LAK on r2SCAN geometries predicts that an In atom (bonded to 6 O; 2.40 Å from the defect) at interstitial H (charge -1; as a hydroxyl; nearest metals Ga at 2.1 Å, Ga at 2.3 Å, In at 2.4 Å, Zn at 2.7 Å and Zn at 3.2 Å) in amorphous oxide with a metal composition of In:Ga:Zn = 2:3:1 (remark: such values missed their lab check, which had only other elements; a learned potential made the glass; the structure isn't a minimum in HSE06; metals trap two of the electrons, and in HSE06 such forms are almost never as stable as charge +1) has a ¹¹⁵In nuclear quadrupole coupling constant (C_Q) of 236 MHz.

HSE06 on r2SCAN geometries predicts that an In atom (neighbours O at 2.07, 2.07, 2.11, 2.19 and 2.22 Å; nearest metal Zn at 3.06 Å; 2.64 Å from the defect) at interstitial H (charge +1; as a hydroxyl; nearest metals In at 2.6 Å, Ga at 2.7 Å, In at 2.7 Å, In at 2.8 Å and In at 2.8 Å) in amorphous oxide with a metal composition of In:Ga:Zn = 3:1:1 (remark: such values missed their lab check, which had only other elements; a learned potential made the glass) has a ¹¹⁵In nuclear quadrupole coupling constant (C_Q) of -190 MHz and an EFG asymmetry parameter η of 0.20.

LAK on r2SCAN geometries gives an In atom (bonded to 5 O; 3.30 Å from the defect) at an O vacancy (charge 0; the missing O was bonded to 4 In; nearest metals In at 1.8 Å, In at 2.0 Å, In at 2.4 Å, In at 2.6 Å and In at 3.3 Å) in amorphous In-Ga oxide (In:Ga = 3:1) (remark: such values missed their lab check, which had only other elements; a learned potential made the glass; it may ionize in a larger cell) a ¹¹⁵In nuclear quadrupole coupling constant (C_Q) of -284 MHz.

r2SCAN meta-GGA predicts that an In atom (bonded to 5 O; to 4 O without the defect; 3.37 Å from the defect) at interstitial H (charge -1; as H on metal; nearest metals In at 1.7 Å, In at 2.7 Å, In at 2.9 Å, In at 3.3 Å and In at 3.4 Å) in amorphous InGaO_x (In/Ga = 2/1) (remark: such values missed their lab check, which had only other elements; a learned potential made the glass; usually not the lowest form at this charge; includes a lasting rearrangement of the glass; the sign means little, as η is near 1) has a ¹¹⁵In nuclear quadrupole coupling constant (C_Q) of 155 MHz and an EFG asymmetry parameter η of 0.99.

HSE06 on r2SCAN geometries predicts that an In atom (bonded to 5 O; 3.47 Å from the defect) at interstitial H (charge -1; as H on metal; nearest metals In at 1.8 Å, In at 3.1 Å, In at 3.4 Å, In at 3.5 Å and In at 3.5 Å) in amorphous oxide with a metal composition of In:Ga:Zn = 4:1:1 (remark: such values missed their lab check, which had only other elements; a learned potential made the glass; usually not the lowest form at this charge) has a ¹¹⁵In nuclear quadrupole coupling constant (C_Q) of 282 MHz.

r2SCAN meta-GGA gives an In atom (bonded to 6 O; 3.42 Å from the defect) at interstitial H (charge +1; as a hydroxyl; nearest metals Ga at 2.4 Å, In at 2.5 Å, In at 2.8 Å, In at 2.9 Å and In at 3.0 Å) in amorphous oxide with a metal composition of In:Ga:Zn = 3:2:1 (remark: such values missed their lab check, which had only other elements; a learned potential made the glass) a ¹¹⁵In nuclear quadrupole coupling constant (C_Q) of 186 MHz and an EFG asymmetry parameter η of 0.79.

r2SCAN with semicore states gives an In atom (bonded to 6 O at 2.14 to 2.32 Å) in amorphous InZnO_x (In/Zn = 2/1) (defect-free, quenched sample 6) (remark: such values missed their lab check, which had only other elements; a learned potential made the glass) a ¹¹⁵In nuclear quadrupole coupling constant (C_Q) of 192 MHz.

r2SCAN with semicore states gives an In atom (bonded to 5 O at 2.02 to 2.22 Å) in amorphous InZnO_x (In/Zn = 5/1) (defect-free, quenched sample 7) (remark: such values missed their lab check, which had only other elements; a learned potential made the glass) a ¹¹⁵In nuclear quadrupole coupling constant (C_Q) of 270 MHz.